First-principles data

Task: estimate the r²SCAN+rVV10 result for the band of the antisymmetric deformation of CH3 bonded to Si (6 modes per cell) at the reacting site after the step SiMe3Cl → SiMe3* + Cl* on unpassivated Si(100) reconstructed into asymmetric dimers with p(2×2) periodicity (1.2 nm² cell) (remark: the product may have lower forms).
Answer: harmonic wavenumber of the band's lowest mode 1426 cm-1 and harmonic wavenumber of the band's highest mode 1448 cm-1

Q: What does r²SCAN+rVV10 give for the band of the antisymmetric deformation of CH3 bonded to C (mixed with the scissor of CH2 bonded to C and N; antisymmetric deformation of CH3 bonded to N; 10 modes per cell) at the reacting site after the step Hf(NEtMe)4 → Hf(NEtMe)3* + NEtMe* on bare α-quartz SiO2(0001), closed by siloxane bridges (1.4 nm² cell) (remark: such values missed their lab check in r2SCAN+rVV10; the product may have lower forms)?
A: The harmonic wavenumber of the band's lowest mode is 1467 cm-1 and the harmonic wavenumber of the band's highest mode is 1497 cm-1.